Computed values

1. W3MoS7Te, free-standing 2D crystal, +1.2% equibiaxial in-plane strain: PW91 (remark: doubtful) ionization energy 5.25 eV
2. indium monoselenide (InSe), free-standing 2D crystal: r2SCAN ionization energy 6.21 eV
3. manganese iodide (MnI2), free-standing 2D crystal: PBE ionization energy 5.50 eV
4. WSSe, free-standing 2D crystal, +3% equibiaxial in-plane strain: rSCAN (remark: doubtful) ionization energy 5.17 eV